Calculated properties

Q: What does HSE06 ΔSCF on r2SCAN geometries give for a Ga atom (neighbours O at 1.83, 1.85 and 1.94 Å; H at 1.59 Å; nearest metal Ga at 3.02 Å; 1.59 Å from the defect) at an O vacancy holding one H (charge +1; as H on metal; the missing O was bonded to 2 Ga and 1 Zn; nearest metals Ga at 1.8 Å, Zn at 2.0 Å, Ga at 2.7 Å, Zn at 3.1 Å and Zn at 3.6 Å) in low-density a-InGaZnO4 model with ρ = 5.24 g·cm⁻³ (remark: not checked against measurements; a learned potential made the glass; without the cell's charged background, about 0.2 eV higher per unit of positive charge)?
A: The core-level Ga 2p binding-energy shift (relative to its element's mean in the defect-free film) is 0.28 eV.